When an NbOI2-type monolayer of NbOBr2 (at +1% biaxial strain, in a form with no polar shift, on the polar form's lattice) is calculated with r2SCAN meta-GGA (remark: not checked against measurements), the total energy minus that of the polar form is 104.97 meV per 8-atom cell.
We ran r2SCAN+rVV10 on a two-dimensional NbOCl₂ monolayer with the NbOI₂-type lattice (polar mode amplitude set to zero at the polar-phase cell parameters, biaxial strain -4%) (remark: not checked against measurements; it has no polar well) and found that its total energy minus that of the polar form is 0.0 meV per 8-atom cell.